Simulation summary

| Formula | Symmetry | Case | Method | Bulk modulus [GPa] |
|---|---|---|---|---|
| TaPd6Sb | P4/mmm | - | r²SCAN | 180 |
| CdK2 | P6/mmm | - | HSE | 6 |
| FeInSc2 | P4/mmm | - | PET-OMat-S (machine-learned potential) | 82 |
| Co3Hf2Si | P63/mmc | - | MACE-MPA-0 (machine-learned potential) | 188 |
| C8H9N3O2Se2 | P-1 | on the lattice of C8H9N3O2S2 | HSE06+D3(BJ) | 20 |
| Au3B2Y | P6/mmm | - | GGA-PBEsol | 166 |
| Fr2KAlCl6 | Fm-3m | - | GGA-PBEsol | 21 |
| CNbV2 | Cmcm | - | PET-OMat-S (machine-learned potential) | 247 |
| Au4MgPd4 | I4/mmm | - | PET-OMat-S (machine-learned potential) | 137 |
| BiLuMg2O6 | R3 | - | MACE-MPA-0 (machine-learned potential) | 133 |
| Sr4PdAg3 | R-3m | - | PET-OMat-S (machine-learned potential) | 32 |
| ZrFePd2 | I4/mmm | - | EAM (force field) | 181 |
| NiV | P4/mmm | - | MACE-MPA-0 (machine-learned potential) | 186 |
| FeP2SrV | I-4m2 | - | GGA-PBEsol | 78 |
| Ag6Cu2Zn | Fmmm | - | GGA-PBEsol | 127 |
| CeGeZn | P63/mmc | - | SevenNet-l3i5 (machine-learned potential) | 66 |